Computed values

## Mo3Si (Pm-3n), He trapped at a vacancy of Mo
r²SCAN+rVV10 on rescaled r²SCAN geometries results
remark: not checked against measurements
log10 of the vacancy-to-host-atom ratio at which half of the helium is trapped at 100 °C: -57.4
log10 of the vacancy-to-host-atom ratio at which half of the helium is trapped at 400 °C: -31.8
log10 of the vacancy-to-host-atom ratio at which half of the helium is trapped at 800 °C: -19.9

## CoSi (P213), He trapped at a vacancy of Co
RPBE on rescaled r²SCAN geometries results
remark: not checked against measurements
log10 of the vacancy-to-host-atom ratio at which half of the helium is trapped at 100 °C: -48.1
log10 of the vacancy-to-host-atom ratio at which half of the helium is trapped at 400 °C: -26.4
log10 of the vacancy-to-host-atom ratio at which half of the helium is trapped at 800 °C: -16.4